First-principles data

Hf3S3Se2Te (R3)
functional: rVV10
bulk modulus: 35 GPa

CoSe2, (001) film, about 10 Å thick, with Te for the outermost Se
functional: MS-B86bl
work function: 4.91 eV

Ag3Cu (P6_3/mmc)
functional: optB88-vdW
density of states within about 0.4 eV of the Fermi level: 0.299 states/eV per atom
energy of mixing from Ag and Cu in the P63/mmc structure: 77.66 meV/atom

PdV3N (R-3m)
functional: GGA-PBEsol
density of states within about 0.4 eV of the Fermi level: 0.978 states/eV per atom

tricopper silicide (Pm-3m)
functional: LDA
density of states within about 0.2 eV of the Fermi level: 0.284 states/eV per atom
mean Fermi velocity: 9.942 10⁵ m/s

SrAgBiSe3 (P21/m), (010) surface, 4.2 Å film
functional: r²SCAN+D3(BJ)
electron affinity: 3.42 eV

Ba2TaNbO6 (Fm-3m)
functional: HSEsol
density of states within about 0.4 eV of the Fermi level: 0.228 states/eV per atom

Zn3Au2Y3, slab model of the (010) surface, with a thickness of about 10 Å, orientation given in the ordered crystal's own axes
functional: GGA-PBEsol
lattice constant a: 4.419 Å
lattice constant b: 14.44 Å
mean distance to the nearest neighbour: 2.722 Å
height between the outermost atoms: 8.134 Å

La5NO2S4 (C2/m)
functional: GGA-PBEsol
mean electron mass: 1.08 m_e

LaAuCuPt (Cmc21)
functional: GGA-PBEsol
volume: 19.5 Å³/atom

Al10AsP7Sb2 (Pm)
functional: GGA-PBEsol
volume: 17.6 Å³/atom

TiHfAsP (11-20) (P-3m1), thickness t = 9.0 Å
functional: BEEF-vdW
density of states within about 0.2 eV of the Fermi level: 0.590 states/eV per atom